{"compound": "Y2 Zn1 Zr1", "space_group": "P4mm, No. 99", "method": "HSE06 hybrid DFT", "computed band gap [eV]": 0.00}
{"compound": "Cd3 Hg1 Te6 Zn2", "space_group": "P3m1, No. 156", "method": "GW (G0W0 from r²SCAN)", "computed band gap [eV]": 1.10}
{"compound": "In2BP3", "space_group": "I-4m2", "method": "WC", "computed band gap [eV]": 0.20}
{"compound": "Ga5 Hf1 Sc2", "space_group": "I4mm, No. 107", "method": "vdW-DF3-opt1", "computed band gap [eV]": 0.00}